Calculated properties

## clean Ge(100)-p(2×2) (buckled dimers) + 4.7 HF/nm², recoil ejection of H from the surface, momentum imparted along the outward normal to H lying 0.16 Å below the uppermost atom and held to the surface by 1 H-Ge bond, 1.28 nm² surface cell at 0 K
r²SCAN results
length of the H-Ge bond anchoring it to the surface prior to recoil: 1.53 Å
Bader charge on the kicked H atom before the kick: -0.24 e